According to DFT-r2SCAN, tetragonal ZrCuSi$_2$ (I4/mmm) has a PDOS(E$_F$) of zirconium 4d orbitals per eV per atom of Zr of 0.49, a PDOS(E$_F$) of copper 3d orbitals per eV per atom of Cu of 0.076 and a PDOS(E$_F$) of silicon 3p orbitals per eV per atom of Si of 0.25. At the DFT-r2SCAN level, tetragonal Mg$_3$Rh$_4$Ge (I4/mmm) shows a PDOS(E$_F$) of rhodium 4d orbitals per eV per atom of Rh of 0.39, a PDOS(E$_F$) of germanium 4s orbitals per eV per atom of Ge of 0.044 and a PDOS(E$_F$) of germanium 4p orbitals per eV per atom of Ge of 0.22. At the DFT-r2SCAN level, DyRu2Ge2 (I4/mmm, No. 139) shows a PDOS(E$_F$) of dysprosium 5d orbitals per eV per atom of Dy of 0.49, a PDOS(E$_F$) of ruthenium 4d orbitals per eV per atom of Ru of 0.57, a PDOS(E$_F$) of germanium 4s orbitals per eV per atom of Ge of 0.029 and a PDOS(E$_F$) of germanium 4p orbitals per eV per atom of Ge of 0.16. According to DFT-r2SCAN, Co5Sn7 (I4mm) has a PDOS(E$_F$) of cobalt 3d orbitals per eV per atom of Co of 0.65, a PDOS(E$_F$) of tin 5s orbitals per eV per atom of Sn of 0.038 and a PDOS(E$_F$) of tin 5p orbitals per eV per atom of Sn of 0.15. According to r2SCAN+U, cubic Pa$_3$PuO$_8$ (Pm$\bar{3}$m) has a PDOS(E$_F$) of protactinium 6d orbitals per eV per atom of Pa of 0.050, a PDOS(E$_F$) of protactinium 5f orbitals per eV per atom of Pa of 1.30, a PDOS(E$_F$) of plutonium 6d orbitals per eV per atom of Pu of 0.061, a PDOS(E$_F$) of plutonium 5f orbitals per eV per atom of Pu of 0.25 and a PDOS(E$_F$) of oxygen 2p orbitals per eV per atom of O of 0.020. At the r2SCAN+rVV10 level, NbMo2Te4Se2 (R3m) shows a PDOS(E$_F$) of niobium 4d orbitals per eV per atom of Nb of 0.81, a PDOS(E$_F$) of molybdenum 4d orbitals per eV per atom of Mo of 0.41, a PDOS(E$_F$) of tellurium 5s orbitals per eV per atom of Te of 0.008, a PDOS(E$_F$) of tellurium 5p orbitals per eV per atom of Te of 0.091 and a PDOS(E$_F$) of selenium 4p orbitals per eV per atom of Se of 0.12. At the DFT-r2SCAN level, monoclinic ScPdAu$_6$ (C2/m) shows a PDOS(E$_F$) of scandium 3d orbitals per eV per atom of Sc of 0.72, a PDOS(E$_F$) of palladium 4d orbitals per eV per atom of Pd of 0.29 and a PDOS(E$_F$) of gold 5d orbitals per eV per atom of Au of 0.098. According to DFT-r2SCAN, orthorhombic Mn$_3$Ru$_4$Ga (Pmmm) has a PDOS(E$_F$) of manganese 3d orbitals per eV per atom of Mn of 0.35, a PDOS(E$_F$) of ruthenium 4d orbitals per eV per atom of Ru of 0.70, a PDOS(E$_F$) of gallium 4s orbitals per eV per atom of Ga of 0.024 and a PDOS(E$_F$) of gallium 4p orbitals per eV per atom of Ga of 0.16. At the DFT-r2SCAN level, SrPt2ZnGa2 (P-3m1) shows a PDOS(E$_F$) of strontium 4d orbitals per eV per atom of Sr of 0.31, a PDOS(E$_F$) of platinum 5d orbitals per eV per atom of Pt of 0.26, a PDOS(E$_F$) of zinc 3d orbitals per eV per atom of Zn of 0.011, a PDOS(E$_F$) of gallium 4s orbitals per eV per atom of Ga of 0.067 and a PDOS(E$_F$) of gallium 4p orbitals per eV per atom of Ga of 0.51. At the DFT-r2SCAN level, La4Rh7P6 (Im-3m) shows a PDOS(E$_F$) of lanthanum 5d orbitals per eV per atom of La of 0.34, a PDOS(E$_F$) of lanthanum 4f orbitals per eV per atom of La of 0.031, a PDOS(E$_F$) of rhodium 4d orbitals per eV per atom of Rh of 0.65 and a PDOS(E$_F$) of phosphorus 3p orbitals per eV per atom of P of 0.31. According to DFT-r2SCAN, tetragonal Sc$_2$ZrPdO (P4/mmm) has a PDOS(E$_F$) of scandium 3d orbitals per eV per atom of Sc of 1.07, a PDOS(E$_F$) of zirconium 4d orbitals per eV per atom of Zr of 1.05, a PDOS(E$_F$) of palladium 4d orbitals per eV per atom of Pd of 0.35 and a PDOS(E$_F$) of oxygen 2p orbitals per eV per atom of O of 0.019. According to r2SCAN+rVV10, tetragonal Ba$_4$AlP$_4$ (P4$_2$/nmc) has a PDOS(E$_F$) of barium 5d orbitals per eV per atom of Ba of 0.26, a PDOS(E$_F$) of aluminum 3p orbitals per eV per atom of Al of 0.009 and a PDOS(E$_F$) of phosphorus 3p orbitals per eV per atom of P of 1.41.